Y<sub>2</sub>IrAuC (space group No. 123), Ni<sub>Au</sub>, Ni doping level: 25% by HSE06 -> DOS within ~0.4 eV of E<sub>F</sub> 0.295 states/eV per atom
CaMg<sub>4</sub>Sn<sub>3</sub> (space group No. 123) by HSE12s -> DOS within ~0.4 eV of E<sub>F</sub> 0.174 states/eV per atom
ScZr<sub>3</sub>Sn<sub>2</sub> (space group No. 115), neutral V<sub>Zr</sub> (8-fold site), periodic cell with 24 atoms by HSE06 -> DOS within ~0.4 eV of E<sub>F</sub> 0.633 states/eV per atom
Mg<sub>5</sub>Y (space group No. 155), neutral V<sub>Mg</sub> (next to 10 Mg and 2 Y), periodic cell with 24 atoms by HSE06 -> DOS within ~0.4 eV of E<sub>F</sub> 0.506 states/eV per atom